First-principles data

## GdRu4B4 in I4_1/acd
DFT-r2SCAN results
g(E_F): 0.75 per eV per atom

## LaAu2Ge2 in P4/nmm
DFT-r2SCAN results
Au–Ge nearest-neighbor distance: 2.51 Å
La–Ge nearest-neighbor distance: 3.41 Å

## CoNi2Rh in I-4m2
DFT-r2SCAN results
Re(ε) at 633 nm: -13
imaginary part of the dielectric constant at a wavelength of 633 nm: 32

## Y6C2ON2 in C2/m
DFT-r2SCAN results
formation energy from the elements: -1.5 eV atom⁻¹

## Cu2FeGeS4 in I-4
DFT-r2SCAN results
band gap pressure coefficient: 5.6 meV/GPa
calculated dE_g/d ln V: -0.45 eV
calculated direct band gap deformation potential ∂E_g,dir/∂ln V: 0.51 eV
slope of ln(magnetic moment) vs. ln(volume): 0.20
modulus of hydrostatic compression: 81.2 GPa

## C10H8ClN3O4 in P-1
r²SCAN+rVV10 results
calculated direct band gap: 2.00 eV

## Sc4W2Ge3C3 in C2/c
DFT-r2SCAN results
Fermi-level DOS projected onto Sc 3d orbitals (per eV per Sc atom): 0.31
Fermi-level DOS projected onto W 5d orbitals (per eV per W atom): 0.59
Fermi-level DOS projected onto Ge 4s orbitals (per eV per Ge atom): 0.019
Fermi-level DOS projected onto Ge 4p orbitals (per eV per Ge atom): 0.20
Fermi-level DOS projected onto C 2p orbitals (per eV per C atom): 0.066

## C18H26CuN4O4 in P-1
r²SCAN+rVV10 results
calculated direct band gap: 2.14 eV

## K3Cu3Nb2S8 in C2/c
r²SCAN+rVV10 results
11 component of the elastic stiffness tensor in Voigt notation: 37.1 GPa
12 component of the elastic stiffness tensor in Voigt notation: 11.3 GPa
13 component of the elastic stiffness tensor in Voigt notation: 7.8 GPa
22 component of the elastic stiffness tensor in Voigt notation: 91.2 GPa
23 component of the elastic stiffness tensor in Voigt notation: 11.5 GPa
33 component of the elastic stiffness tensor in Voigt notation: 30.3 GPa

## SrIr4Si3 in P4/mmm
DFT-r2SCAN results
volume: 17 Å³/atom

## C9H4OF4 in P1
r²SCAN+rVV10 results
C–H nearest-neighbor distance: 1.07 Å
shortest C–C bond length: 1.20 Å
C–F nearest-neighbor distance: 1.33 Å
C–O nearest-neighbor distance: 1.35 Å

## ScNi2In in Pmma
DFT-r2SCAN results
shortest Ni–Ni bond length: 2.43 Å
Sc–Ni nearest-neighbor distance: 2.50 Å
Ni–In nearest-neighbor distance: 2.59 Å

## La2Co3 in Fdd2
DFT-r2SCAN results
⟨V_Bader⟩(La): 23.2 Å3
⟨V_Bader⟩(Co): 18.2 Å3

## BaGeO2S in Cmcm
DFT-HSE06 results
calculated direct band gap: 4.19 eV
bandgap calculated with spin–orbit coupling (SOC): 4.17 eV

## Zr4AsN3 in P6_3/mmc
DFT-r2SCAN results
number of 2p electrons per nitrogen atom in filled states: 4.1
N 2p-band center vs. E_F (occupied states): -5.22 eV

## RuCuZnGa in Pmmm
DFT-r2SCAN results
plasma energy ħω_p: 5.55 eV
RMS Fermi velocity: 6.61 ×10⁵ m/s
bulk resistivity × electron mean free path: 11.3 ×10⁻¹⁶ Ω m²
smallest intraband plasma frequency: 4.78 eV
ω_p,max: 6.18 eV
ρλ along the most favorable axis: 9.80 ×10⁻¹⁶ Ω m²

## Ta4Cr2Ge3C3 in C2/c
DFT-r2SCAN results
formation energy from the elements: -0.4 eV atom⁻¹

## CaPuTiO6 in P-31c
DFT-r2SCAN results
modulus of the Pu atomic spin moment with SO coupling: 1.85 μ_B
net spin magnetisation including spin-orbit coupling: 1.81 μB per formula unit

## Sc4Ag2InGa in R-3m
DFT-r2SCAN results
Re(ε) at 633 nm: 1.7
imaginary part of the dielectric constant at a wavelength of 633 nm: 16

## Cs3CaCd2F9 in P-3m1
DFT-r2SCAN results
electron eff. mass (ab plane): 0.50 m_e
electron mass parallel to the c-axis: 0.61 m_e

## Na15Sn4 in I-43d
DFT-r2SCAN results
absorptive part of the interband relative permittivity at 3 eV: 9.4
absorptive part of the interband relative permittivity at 5 eV: 2.0

## Eu2In in Pnma
DFT-r2SCAN results
G: 13.4 GPa
elastic modulus: 34.3 GPa
Poisson coefficient: 0.28
density: 6.86 g/cm³
modulus of hydrostatic compression: 24.8 GPa
universal anisotropy index A^U: 0.46

## ScTe3 in P2_1/m
DFT-HSE06 results
bandgap calculated with spin–orbit coupling (SOC): 0.00 eV

## Pd6AuBi2 in C2/m
DFT-r2SCAN results
shortest Pd–Pd bond length: 2.74 Å
Pd–Bi nearest-neighbor distance: 2.75 Å
Pd–Au nearest-neighbor distance: 2.81 Å